{"formula": "planar-constrained hexagonal h-AlN with 12.5% of the cations replaced by In and 12.5% by Y", "case": "zero external stress, random alloy modelled by one Al₃₆In₆Y₆N₄₈ SQS", "xc": "r²SCAN+rVV10", "mean Bader net atomic charge on aluminum [e]": 2.51, "mean Bader net atomic charge on yttrium [e]": 1.97, "mean Bader net atomic charge on indium [e]": 1.61, "mean Bader net atomic charge on nitrogen [e]": -2.33}
{"formula": "amorphous ZrSiO₄ network", "case": "reaction Zr-O + NH3 → Zr-NH2 + H-O of one molecule with one Zr-O bond, representative Zr–O bond of 2.24 Å, attacked Zr 6-coordinated by O, leaving O bonded to 1 Si and 2 Zr at 106° and 129° to the bond, reactant complex with the molecule alongside", "xc": "r²SCAN+rVV10", "remark": "a learned potential made the glass; other bonds change too", "Bader charge on Zr at the site of attack [e]": 2.65, "leaving O Bader charge [e]": -1.52, "net Bader charge on the reacting molecule's N [e]": -1.23, "Bader charge on the transferred H atom [e]": 0.44}
{"formula": "monoclinic HfO₂ (space group P21/c) in which lanthanum substitutes for 12.5% of the cations, filling one by one consecutive cation layers normal to b of the polar phase, and 3.12% of the oxygen sites are left empty to compensate", "case": "no applied stress or strain, modeled with a Hf₂₈La₄O₆₂ cell", "xc": "HSE06", "remark": "not checked against measurements", "calculated energy band gap (counting any defect levels) [eV]": 5.06}
{"formula": "the reaction Zr(MeCp)2* → Zr(cyclo[C(CH2)CHCHCHCH])(MeCp)* + H* on Al-terminated D023-ZrAl3(110)", "xc": "harmonic transition-state theory on RPBE//rev-vdW-DF2", "log10 k_fwd (s⁻¹) at 200 °C": -0.8, "log10 k_fwd (s⁻¹) at 300 °C": 1.6, "log10 k_fwd (s⁻¹) at 400 °C": 3.2, "common logarithm of the rate constant of the back reaction in s⁻¹ per site, at 300 °C and unit coverages": 6.7}
{"formula": "MoF* → Mo* + F* step on Si-terminated Mo₃Si(110) carrying a preadsorbed fluorine density of 5.9 per nm²", "case": "A = 1.35 nm²", "xc": "r²SCAN+rVV10//rev-vdW-DF2", "remark": "the same calculation in rev-vdW-DF2 missed its lab check on clean surfaces' barriers; the layer rearranges into a higher form than its reference, and a lower one may exist; the barrier may be too high, as the path starts above the reactants' lowest state", "forward barrier Ea,fwd, referenced to the adsorbed reactant [eV]": 1.03}
{"formula": "hafnium(IV) silicate (HfSiO₄)", "sg": "#141", "case": "Y at the Hf position paired with H at an interstitial site (Y_Hf–Hᵢ), charge +1, spin 1/2, about C1 symmetry, nucleus: Si with 4 O at 1.60 to 1.68 Å, 1.68 Å from the atom with the most spin", "xc": "PBEsol on HSE06 geometries", "remark": "the isotropic part lacks core polarization", "A_iso(²⁹Si) [MHz]": 14.2, "silicon-29 dipolar hyperfine coupling constant (A∥ − A_iso)/2 [MHz]": -0.42}
{"formula": "adsorbate-free cubic-phase TaN(100) with structural distortion", "case": "W atom (bonded to 6 C) of intact adsorbed W(CO)6, areal coverage of 0.65 per square nanometer", "xc": "r²SCAN+rVV10", "remark": "the thin slab distorts; the surface is metastable, as it has a lower form; a lower magnetic state wasn't used", "shortest W-C bond distance [Å]": 2.00, "max. W-C bond distance [Å]": 2.27, "vertical position with respect to the top non-H surface atom prior to adsorption [Å]": 2.3}
{"formula": "low-cristobalite SiO₂ (101) facet terminated by single silanols at 4.9/nm²", "case": "Cl atom (in Cl3HMoO2; bonded to Mo; accepting 2 H bonds from O; one of 2 alike) of the adsorbed product of the step O-MoCl4* + H2O2 → O-MoCl3(OOH)* + HCl (earlier: MoCl5 binds at O-H and loses Cl as HCl), areal coverage of 0.61 per square nanometer", "xc": "r²SCAN ΔSCF on r²SCAN+rVV10 geometries", "remark": "not checked against measurements; the product may have lower forms", "ΔBE(Cl 2p3/2) vs. Cl bonded to H in HCl(g) [eV]": -2.79, "initial-state component of the Cl 2p3/2 binding energy shift with respect to Cl bound to H in gaseous HCl [eV]": -0.39, "screening contribution to the Cl 2p3/2 binding energy shift with respect to Cl bound to H in gaseous HCl [eV]": -2.40}
{"formula": "monoclinic hafnium(IV) oxide", "case": "F at the O position paired with In at the Hf position (F_O–In_Hf), charge +1, spin 1/2, on the O site with 3 Hf at a mean 2.08 Å, about C1 symmetry, nucleus: In with 6 O at 2.09 to 2.31 Å and 1 F at 2.38 Å, part of the defect, 2.2 Å from the atom with the most spin", "xc": "PBEsol on HSE06 geometries", "remark": "the isotropic part lacks core polarization", "indium-115 isotropic HFC constant [MHz]": -77.9, "axial hyperfine parameter b for indium-115 (with A∥ = a + 2b) [MHz]": -0.87}
{"formula": "wurtzite Al₀.₇₅Sc₀.₂₅N co-doped with Zn (4.17% of cation sites) and Hf (4.17% of cation sites)", "case": "zero external stress, random alloy modelled by one Al₃₂Sc₁₂Hf₂Zn₂N₄₈ SQS", "xc": "HSE06 on r²SCAN+rVV10 geometries", "remark": "this method missed its lab check", "calculated energy band gap (counting any defect levels) [eV]": 4.11}
{"formula": "amorphous Y2O3", "case": "one He atom, at one cell's bottleneck, in a ring of 4 Y and 4 O atoms, centred 2.01 Å from the nearest atom of the undisturbed glass, closest contact He to O 2.20 Å, at the transition state", "xc": "r²SCAN+rVV10", "remark": "a learned potential made the glass", "maximum guest harmonic frequency in the frozen-host approximation [cm-1]": 590, "2nd highest harmonic normal-mode frequency of the gas species with the glass network fixed [cm-1]": 240}
{"formula": "polar orthorhombic (Pca21) HfO2 with Sr on 6.25% of the cation sites and W on 6.25% of the cation sites", "case": "stress-free, one quasi-random Hf28Sr2W2O64 cell, single domain, axis 1 the long one and 3 along the polarization as counted from fluorite", "xc": "LDA", "remark": "not checked against measurements", "elastic tensor component C44 [GPa]": 88, "elastic tensor component C55 [GPa]": 89, "elastic tensor component C66 [GPa]": 127}
{"formula": "ordered GeSe₀.₇₅S₀.₂₅", "sg": "#2", "case": "Mn at an interstitial site (Mnᵢ), ordered alloy, at the chemical-potential limit that minimizes the defect formation energy, μ_Mn = -1.8 eV referenced to the element", "xc": "r²SCAN+rVV10 with HSE06 band edges", "remark": "a lower state may be missing; not checked against measurements", "formation energy at the VBM for charge state +2 [eV]": 1.05, "formation energy at the VBM for charge state +1 [eV]": 1.72, "formation energy at the VBM for charge state 0 [eV]": 2.64, "E_form (EF at midgap) [eV]": 2.44}
{"formula": "the reaction CoCp(CO)2* → Co(CO)2* + (Cp)* on Si-terminated CoSi2(111) precovered with 6.1 I per nm²", "case": "1.49 nm² cell", "xc": "harmonic transition-state theory on optB88-vdW//rev-vdW-DF2", "remark": "the same calculation in rev-vdW-DF2 missed its lab check on clean surfaces' barriers; the layer rearranges into a higher form than its reference, and a lower one may exist; the search may have missed a lower arrangement of the layer; a lower path may have been missed; only an estimate, as no saddle converged; may be too fast, as any rise to the separated fragments isn't counted; DFT didn't follow the whole path", "log10 k_fwd (s⁻¹) at 200 °C": -12.9, "log10 k_fwd (s⁻¹) at 300 °C": -8.7, "log10 k_fwd (s⁻¹) at 400 °C": -5.6, "decadic logarithm of the reactive sticking coefficient at 300 °C in the absence of blocking by the layer": -20.1}
{"formula": "reaction Ni(CH2CHCH2)(Cp)* → Ni(cyclo[CCHCHCHCH])(CH2CHCH2)* + H* on Al-terminated Ni2Al3(10-11)", "xc": "harmonic transition-state theory on r²SCAN+rVV10//rev-vdW-DF2", "remark": "the same calculation in rev-vdW-DF2 missed its lab check on barriers; the path may rise further; only an estimate, as no saddle converged", "log10 k_fwd (s⁻¹) at 200 °C": 11.5, "log10 k_fwd (s⁻¹) at 300 °C": 11.6, "log10 k_fwd (s⁻¹) at 400 °C": 11.7, "log10 of the reaction probability per incident gas molecule at 300 °C": 0.0}
{"formula": "hafnium(IV) carbide (HfC)", "sg": "#225", "case": "F trapped at a vacancy of Hf, F adjacent to 5 Hf and 1 C, with off-site displacement of host C", "xc": "r²SCAN", "remark": "not checked against measurements; the lone vacancy reconstructs, with host C displaced off the lattice sites", "binding energy Eb between the vacancy and the F interstitial (zero-point vibrations omitted, positive if binding is favourable) [eV]": 5.65, "interstitial F–vacancy binding energy including zero-point energy (positive = attractive) [eV]": 5.66}
{"formula": "atomic H adsorbed on Ru(0001) precovered with 2.5 (MeCp) per nm²", "case": "1.59 nm² cell", "xc": "r²SCAN+rVV10//rev-vdW-DF2", "remark": "the same calculation in rev-vdW-DF2 missed its lab check on clean surfaces; the clean surface's cell may differ in width", "weakening of adsorption relative to the clean surface (positive if weaker) [eV]": 0.03}
{"formula": "Ga vacancy near the Al₂SiO₅/GaN(0001) interface", "case": "4.1 Å inside GaN from its N-polar (000-1) interface with Al₂SiO₅ (interface 2), bonded to 4 N", "xc": "r²SCAN", "remark": "one site in one model; the same calculation in HSE06 missed its lab check", "(0/-1) charge transition level above the VBM of GaN [eV]": 1.04, "(-1/-2) charge transition level above the VBM of GaN [eV]": 1.42}
{"formula": "tetragonal germanium(IV) oxide", "case": "Sc at the Ge position (Sc_Ge), charge 0, spin 1/2, about Cs symmetry, nucleus: Ge with 6 O at 1.88 to 1.91 Å, 4.32 Å from the atom with the most spin, mean of 2 alike", "xc": "HSE06", "remark": "the isotropic part lacks core polarization", "⁷³Ge isotropic HF parameter a [MHz]": 1.39, "⁷³Ge axial hyperfine parameter b (defined by A∥ = a + 2b) [MHz]": -0.08}
{"formula": "α-aluminum(III) oxide", "case": "Zr at the Al position paired with H at an interstitial site (Zr_Al–Hᵢ), charge +1, spin 1/2, about C1 symmetry, nucleus: O with 4 Al at 1.88 to 1.99 Å and 1 H at 2.15 Å, 2.15 Å from the atom with the most spin", "xc": "r²SCAN on HSE06 geometries", "remark": "this charge is never the stable one", "¹⁷O CQ [MHz]": 2.02, "net spin within the atom's Voronoi cell [electrons]": 0.032}
{"formula": "amorphous oxide with a metal composition of In:Ga:Zn = 2:3:1", "case": "O atom (bonded to 2 In and 1 Ga at 1.86 to 2.17 Å), no defects, quench #7", "xc": "HSE06 on r²SCAN geometries", "remark": "such values missed their lab check; a learned potential made the glass", "¹⁷O quadrupolar coupling constant C_Q [MHz]": 4.70}
{"formula": "orthorhombic diantimony triselenide", "sg": "#62", "case": "Cl at an interstitial site (Clᵢ)", "xc": "r²SCAN+rVV10 with HSE06 band edges", "remark": "a lower state may be missing; the guest may have taken a host atom's site; a further charge may be stable", "maximum stable charge state, q_max [e]": 3}
{"formula": "clean AlN(10-10)", "case": "ordered monolayer of the amine C12H27N (R-NH2 → RNH2*, R = dodecyl), grafting density 3.24 molecules/nm², 1 per simulation cell", "xc": "optB88-vdW on rev-vdW-DF2 geometries", "remark": "not checked against measurements; protons moved, so the layer isn't quite the equation's product", "average reaction energy per adsorbate (uncoated surface and gas as reference, negative = favourable) [eV]": -3.85}
{"formula": "an O vacancy near the interface of amorphous La2O3 on amorphous HfO2", "case": "2.3 Å into the amorphous HfO2 from interface 1, at a site bonded to 3 Hf", "xc": "TASK", "remark": "one site in one model; not converged with the cell's size; a lower structure may be missing; the same calculation in HSE06 missed its lab check", "effective Hubbard correlation energy U of the defect at charge +1 [eV]": 0.31}
{"formula": "the reaction Ti(N(CH3)2)3(Cp)* → Ti(cyclo[CCHCHCHCH])(N(CH3)2)3* + H* on Si-terminated C54-TiSi2(111) precovered with 4.4 I per nm²", "case": "1.82 nm² cell", "xc": "RPBE//rev-vdW-DF2", "remark": "the layer rearranges into a higher form than its reference, and a lower one may exist; the reactant is unbound in this method, so this means little", "forward barrier Ea,fwd, referenced to the adsorbed reactant [eV]": 2.90}
{"formula": "zinc-blende InP", "sg": "F-43m", "case": "C on P's site next to P on In's site, charge +1", "xc": "r²SCAN", "remark": "such values missed their lab check, which had only other elements; one k-point can split like atoms by about 0.3 eV", "P 2p binding energy shift relative to defect-free bulk in the initial-state approximation (single atom 0.9 Å from the defect centre) [eV]": 3.20, "initial-state P 2p core-level binding-energy shift relative to the perfect crystal, averaged over 3 atoms 2.8 Å from the defect center [eV]": 0.97, "initial-state In 3d core-level binding-energy shift relative to the perfect crystal, averaged over 3 atoms 2.9 Å from the defect center [eV]": 0.48, "initial-state In 3d core-level binding-energy shift relative to the perfect crystal, averaged over 6 atoms 4.3 Å from the defect center [eV]": 0.34, "initial-state P 2p core-level binding-energy shift relative to the perfect crystal, averaged over 2 atoms 4.3 Å from the defect center [eV]": 0.15, "initial-state In 3d core-level binding-energy shift relative to the perfect crystal, averaged over 3 atoms 5.1 Å from the defect center [eV]": 0.48}
{"formula": "a-InZnO (In:Zn = 5:1)", "case": "In atom (bonded to 6 O at 2.12 to 2.43 Å), no defects, quench #4", "xc": "r²SCAN", "remark": "such values missed their lab check, which had only other elements; a learned potential made the glass", "¹¹⁵In C_Q [MHz]": -242, "EFG asymmetry parameter η": 0.57}
{"formula": "diamond cubic elemental silicon", "sg": "#227", "case": "substitutional Au paired with substitutional Sb (Au_Si–Sb_Si), charge -1, spin 1/2, about Cs symmetry, nucleus: Si with 4 Si at 2.34 to 2.36 Å, 5.82 Å from the atom with the most spin, mean of 2 alike", "xc": "DD-PBE0 on HSE06 geometries", "net spin within the atom's Voronoi cell [electrons]": 0.015}
{"formula": "amorphous Si₄O₅N₂ network", "case": "reaction Si-O + HCl → Si-Cl + H-O of one molecule with one Si-O bond, single reaction site chosen for low ETS and low E_product, 1.64 Å bond, first shell of attacked Si: 3 O and 1 N, of leaving O: 2 Si, θ(Si–O–Si) = 94°", "xc": "r²SCAN+rVV10", "remark": "this method missed its lab check on reaction energies; a learned potential made the glass", "G(products) − G(reactants) at 25 °C with each gas at 1 bar [eV]": 0.03, "G(products) − G(reactants) at 400 °C with each gas at 1 bar [eV]": 0.60, "G(products) − G(reactants) at 900 °C with each gas at 1 bar [eV]": 1.33}
{"formula": "amorphous In-Ga oxide (In:Ga = 1:5)", "case": "O atom (neighbours Ga at 1.83 Å (which has 4 O), Ga at 1.97 Å (5 O), In at 2.07 Å (4 O); 2.43 Å from the defect) at an O vacancy holding one H (charge +1; as H on metal; the missing O was bonded to 1 In and 2 Ga; nearest metals Ga at 1.7 Å, In at 2.2 Å, Ga at 2.8 Å, Ga at 3.0 Å and Ga at 3.3 Å)", "xc": "r²SCAN", "remark": "not checked against measurements; a learned potential made the glass; includes a lasting rearrangement of the glass; without the cell's charged background, about 0.2 eV higher per unit of positive charge; with the core hole its sign may differ", "initial-state ΔBE(O 1s) vs. the O mean in the defect-free film [eV]": 0.50, "initial-state O 1s core-level binding energy shift relative to the same atom in the defect-free structure [eV]": 0.51}
{"formula": "gaseous HfOCl", "case": "name: chlorooxohafnium", "xc": "binary-encounter-Bethe (BEB) theory on G0W0 levels//ωB97X-D3(BJ)", "remark": "not checked against measurements", "peak value of the total electron ionisation cross-section Q_ion [Å²]": 10.1, "electron energy at the ionization cross section maximum [eV]": 70}
{"formula": "lone Au ad-atom on Rh(111)", "xc": "r²SCAN+rVV10", "remark": "this method missed its lab check on barriers; the slab's magnetism may be an artefact", "minimum activation energy for surface diffusion by hopping [eV]": 0.131}